Calculated properties

Formula  Space group  System  Theory  Remark  E_form [eV/atom]  lab value
NiAu2Li2  Pmmn, No. 59  superlattice, 2/2 stacking  SevenNet-l3i5 (machine-learned potential)  -  -0.25  -
CoRu  Pmma, No. 51  -  PBEsol  -  0.08  -
Re2AlGaSi2  P4mm  1 + 1 superlattice  RPA@r2SCAN  -  -0.41  -
HfSeTe  P-3m1, No. 164  -  r2SCAN+D3(BJ)  -  -1.27  -
AlSe  Fm-3m  -  LDA  -  -0.50  -
AlNiCo2  Fm-3m, No. 225  -  SevenNet-0 (machine-learned potential)  -  -0.25  -
Al2PdLa  Cmcm, No. 63  -  PET-MAD-S 1.6 (machine-learned potential)  -  -0.80  -
Ni2TiSc3  P4/mmm, No. 123  -  MACE-MPA-0 (machine-learned potential)  -  -0.28  -
GaCdNiCo2CuFe2  Pmm2, No. 25  superlattice, 1/1 stacking  PBEsol  -  0.03  -
ordered Ba0.5Sr0.5At2  P-3m1, No. 164  superlattice, 2/2 stacking  rev-vdW-DF2  -  -1.71  -
Zn2RhMn  P4/mmm, No. 123  -  RPA@PBEsol  doubtful: it includes the strain energy of another functional's geometry  -0.29  -
PtCoO2  R-3m  -  WC  doubtful: it includes the strain energy of another functional's geometry  -0.90  -
tetragonal bismuth oxybromide  P4/nmm, No. 129  -  rev-vdW-DF2  -  -1.37  formation enthalpy = -297 kJ/mol, or -1.03 eV/atom
PdPtIn3Ga  Cmme  1 + 1 superlattice  LDA  doubtful: it includes the strain energy of another functional's geometry  -0.41  -
cubic lanthanum aluminate  -  -  rSCAN  -  -3.70  LaAlO3 (perovskite, R-3c): formation enthalpy = -1801.6 kJ/mol, or -3.7345 eV/atom (298 K)
InGaBiAs  Pmm2  1 + 1 superlattice  PBEsol  -  -0.04  -
ScLuNAs  P21/m, No. 11  superlattice, 2/2 stacking  PBEsol  -  -1.51  -
W2B (ditungsten boride)  I4/mcm, No. 140  -  r²SCAN  -  -0.27  formation enthalpy = -65.3 kJ/mol (tetragonal C16 CuAl2-type, 298 K)
AgPtCu2  P2/c  2 + 2 superlattice  PET-OMat-S (machine-learned potential)  -  0.00  -
Zn5CdSe6  R3, No. 146  -  LDA  doubtful: it includes the strain energy of another functional's geometry  -0.62  -
TmPtSb  F-43m  -  r²SCAN  -  -1.14  -
Co2Mo2WTaTi2  Pmm2, No. 25  superlattice, 2/2 stacking  MACE-MPA-0 (machine-learned potential)  -  -0.04  -
NbTe2  P-6m2  -  LDA  doubtful: it includes the strain energy of another functional's geometry  -0.46  -
RhLaBC  P4/nmm, No. 129  -  vdW-DF-cx  -  -0.44  -
GaHf2C  R3m, No. 160  -  LDA  doubtful: it includes the strain energy of another functional's geometry  -0.78  -
ordered TiPdSi0.5Ge0.5  P21/m, No. 11  superlattice, 2/2 stacking  LAK  doubtful: it includes the strain energy of another functional's geometry  -0.66  -
VPdIr4  C2/m  -  LDA  doubtful: it includes the strain energy of another functional's geometry  -0.15  -
LuHBr2  P63/mmc  -  MS0  doubtful: it includes the strain energy of another functional's geometry  -1.60  -
Al4RuOs  P21/c, No. 14  superlattice, 2/2 stacking  HSE06  -  -0.66  -
ordered Ta0.5Nb0.5Al3  P4/mmm, No. 123  superlattice, 1/1 stacking  r²SCAN  -  -0.43  -
L1₁-ordered CuPt  -  -  PET-OMat-S (machine-learned potential)  -  -0.17  -
MoAs (molybdenum monoarsenide)  P-6m2, No. 187  -  OFR2  doubtful: it includes the strain energy of another functional's geometry  -0.27  -